DFT results

formula & system & method & remark & reaction energy ΔE for V_O (charge 0) + ½F₂ → filled site (charge +1) with EF at the conduction band minimum (negative if favourable) [eV] & reaction energy ΔE for V_O (charge +2) + ½F₂ → filled site (charge +1) with EF at the conduction band minimum (negative if favourable) [eV] \\
\hline
F on O's site in amorphous InGaZnO4 & at an O site originally bonded to In at 2.06 Å, Zn at 2.16 Å, In at 2.21 Å, In at 2.24 Å & HSE06 hybrid DFT & a learned potential made the glass; not checked against measurements; one site in one model & -4.05 & -5.08 \\